Computed values

CaZnGa in P-6m2, wavelength: 633, thickness: 10 by DFT (PBEsol) -> least plasma energy over polarisations 4.19 eV, reflectance at 633 nm 69 %, plasmonic quality −ε1/ε2 at 633 nm 0.74, lightness L* 82, redness a* 2, yellowness b* 15
LiPt₂Zn in #123, wavelength: 633, thickness: 10 by r2SCAN meta-GGA -> least plasma energy over polarisations 6.74 eV, reflectance at 633 nm 67 %, plasmonic quality −ε1/ε2 at 633 nm 0.52, lightness L* 85, redness a* 0.00, yellowness b* 3
NaCu₂Se₂ in #84, wavelength: 633, thickness: 10 by r2SCAN meta-GGA -> least plasma energy over polarisations 0.47 eV, reflectance at 633 nm 21 %, plasmonic quality −ε1/ε2 at 633 nm 0.00, lightness L* 53, redness a* -2, yellowness b* -2
YSeS in #129 by r2SCAN+rVV10 -> least plasma energy over polarisations 0.85 eV, share of sunlight that a flat surface absorbs 43 %, plasmonic quality −ε1/ε2 at 633 nm 0.77, reflectance at 633 nm 66 %, transmittance of daylight through a film 10 nm thick 86 %, contrast of the reflectance between polarisations at 633 nm 59 points
Ta₃W₅ReRu in #99, wavelength: 633, thickness: 10 by DFT (PBE) -> least plasma energy over polarisations 3.22 eV, reflectance at 633 nm 58 %, plasmonic quality −ε1/ε2 at 633 nm 0.03, lightness L* 79, redness a* 3, yellowness b* 0.00
Sr2W2O3N3 in R-3m by r2SCAN meta-GGA -> least plasma energy over polarisations 3.86 eV, share of sunlight that a flat surface absorbs 56 %, plasmonic quality −ε1/ε2 at 633 nm 0.00, reflectance at 633 nm 19 %
BaSn₃Sb₄ in #221, wavelength: 800, thickness: 10 by DFT (PBEsol) -> least plasma energy over polarisations 5.22 eV, reflectance at 800 nm 80 %, plasmonic quality −ε1/ε2 at 800 nm 1.18, lightness L* 92, redness a* -2, yellowness b* 2
Tl₄NbMoS₄ in #6, wavelength: 633, thickness: 10 by r2SCAN meta-GGA -> least plasma energy over polarisations 1.59 eV, reflectance at 633 nm 45 %, plasmonic quality −ε1/ε2 at 633 nm 0.15, lightness L* 72, redness a* 2, yellowness b* -1
CsCu₂S₂ in #44 by r2SCAN+rVV10 -> least plasma energy over polarisations 0.33 eV, share of sunlight that a flat surface absorbs 75 %, plasmonic quality −ε1/ε2 at 633 nm 0.00, reflectance at 633 nm 15 %
Y₈Ru₄N₃ in #123, wavelength: 633, thickness: 10 by r2SCAN+rVV10 -> least plasma energy over polarisations 1.03 eV, ratio of the second-greatest to the greatest of the three principal plasma energies 1, reflectance at 633 nm 43 %, plasmonic quality −ε1/ε2 at 633 nm 0.01, lightness L* 68, redness a* 4
Y₅Se₄ in #87, wavelength: 633, thickness: 10 by DFT (PBEsol) -> least plasma energy over polarisations 3.22 eV, reflectance at 633 nm 57 %, plasmonic quality −ε1/ε2 at 633 nm 0.62, lightness L* 75, redness a* 3, yellowness b* 8
Cu7Sn in Fm-3m by r2SCAN meta-GGA -> least plasma energy over polarisations 6.50 eV, share of sunlight that a flat surface absorbs 23 %, plasmonic quality −ε1/ε2 at 633 nm 1.33, reflectance at 633 nm 73 %, share of daylight that a film 10 nm thick passes 36 %
B2 PdAl in #221 by r2SCAN meta-GGA -> least plasma energy over polarisations 8.29 eV, share of sunlight that a flat surface absorbs 24 %, plasmonic quality −ε1/ε2 at 633 nm 6.05, reflectance at 633 nm 90 %, transmittance of daylight through a film 10 nm thick 77 %, contrast of the reflectance between polarisations at 633 nm 0 points
LiMgCd₂ in #139, wavelength: 250, thickness: 10 by DFT (PBE) -> least plasma energy over polarisations 7.28 eV, energy of the lowest plasmon 8.33 eV, lightness L* 95, width of the hyperbolic range of photon energy 0.00 eV
L12 yttrium trialuminide in #221, wavelength: 555, thickness: 10 by r2SCAN meta-GGA -> least plasma energy over polarisations 5.93 eV, ratio of the second-greatest to the greatest of the three principal plasma energies 1, reflectance at 555 nm 63 %, plasmonic quality −ε1/ε2 at 555 nm 0.00, lightness L* 83, redness a* -2
Pd2AsTe3Se3 in R3, wavelength: 633, thickness: 10 by r2SCAN meta-GGA -> least plasma energy over polarisations 4.61 eV, ratio of the second-greatest to the greatest of the three principal plasma energies 1, reflectance at 633 nm 79 %, plasmonic quality −ε1/ε2 at 633 nm 1.04, lightness L* 91, redness a* -2